[r2SCAN with HSE06 band edges] Sc2TeO6 in P42/mnm, N on O's site, site 8j at 0.31 0.31 0.35, in the growth that favours it most: formation energy with the Fermi level at midgap = 4.49 eV
[r2SCAN+rVV10] Ba2InAlSe5 in Cmc21, (010) surface, ending in Se over Se and Al, from the bulk band edges: CBM depth below vacuum = 4.44 eV
[DFT-r2SCAN] AlGa2Rh4Y in R-3m, (01-18) surface plane, top layer Rh, then YRh2Ga2Al: surface formation energy = 1.56 J/m2
[DFT-HSE06] 2H-WS2 in P63/mmc, C on S's site next to Ta on W's site (remark: shallow levels aren't counted): q_max (most positive stable charge) = -1 e, lowest stable charge state = -2 e
[r2SCAN+rVV10 with HSE06 band edges] Cu2GeMgTe4 in I-42m, interstitial H: (+/-) charge transition level above the VBM = 0.51 eV, (+/-) charge transition level below the CBM = 0.37 eV
[r2SCAN+rVV10] SnSTe (Te fraction 0.1) in Pnma, random solid solution: volume = 25.5 Å³/atom
[r2SCAN with HSE06 band edges] O2SSc2 in P6_3/mmc, interstitial H: (+/-) charge transition level above the VBM = 1.69 eV, (+/-) charge transition level below the CBM = 1.50 eV
[r2SCAN+rVV10 with HSE06 band edges] Ca5Ga2Sb6 in Pbam, substitutional Ge on the Sb site, site 4h at 0.02 0.4 0.5 (remark: further charges may be stable): unpaired electron count at charge 0 = 1, unpaired electron count at charge -1 = 0.00
[DFT-r2SCAN] BaPd2P4 in I4/mmm, (101) surface, ending in half a plane of Ba over Pd: WF = 2.72 eV
[r2SCAN+rVV10 with HSE06 band edges] Ag2MgSiTe4 in I-42m, Te vacancy, in the growth that favours it most (remark: further charges may be stable): formation energy with the Fermi level at midgap = 2.40 eV
[r2SCAN+rVV10 with HSE06 band edges] HfSnS3 in Pnma, Al on Hf's site: (0/-) charge transition level above the VBM = 0.02 eV, (0/-) charge transition level below the CBM = 1.65 eV
[r2SCAN with HSE06 band edges] BeS5Zn4 in I-4m2, substitutional Al on the Zn site, site 4e at 0 0 0.2 (remark: further charges may be stable): (+/-) charge transition level above the VBM = 3.61 eV, (+/-) charge transition level below the CBM = 0.14 eV
[r2SCAN with HSE06 band edges] BaRh2Si9 in C2/c, Sb on Si's site, site 4e at 0 0.75 0.25 (remark: further charges may be stable): (+/0) charge transition level above the VBM = 0.33 eV, (+/0) charge transition level below the CBM = 0.01 eV
[DFT-HSE06] monoclinic HfO2 in P2_1/c, O vacancy paired with substitutional Sc on the Hf site: total magnetization for charge state q = +2 = 1 Bohr magnetons, total magnetization for charge state q = +1 = 0 Bohr magnetons, total magnetization for charge state q = 0 = 1 Bohr magnetons, total magnetization for charge state q = -1 = 0 Bohr magnetons, total magnetization for charge state q = -2 = 1 Bohr magnetons
[r2SCAN with HSE06 band edges] Cu2GeS3 in Imm2, interstitial S, in the growth that favours it most (remark: further charges may be stable): formation energy at the VBM for charge state 0 = 2.34 eV
[r2SCAN+rVV10] V0.238Ti0.762Te2 in P-3m1, random solid solution: mean separation between nearest-neighbor vanadium and tellurium atoms = 2.75 Å, mean separation between nearest-neighbor titanium and tellurium atoms = 2.76 Å